Formula; Space group; Method; Result; experimental value
NbW2Mo2; Fmmm; DFT (PBEsol); longest Nb–neighbour distance in the first coordination sphere 3.217 Å; -
fcc gold; -; optB88-vdW; "density of states within about 0.2 eV of the Fermi energy 0.293 states/eV per atom; Fermi-surface average of vF 13.23 10⁵ m/s; VRH shear modulus G 18.47 GPa; polycrystalline Young's modulus (Hill) 53.17 GPa; elastic stiffness constant C11 160.1 GPa; elastic stiffness constant C12 139.6 GPa"; shear modulus = 27.6 GPa, Young's modulus = 81 GPa (fcc, 293 K), C11 = 186 GPa (fcc), C12 = 163.1 GPa (fcc, 298 K)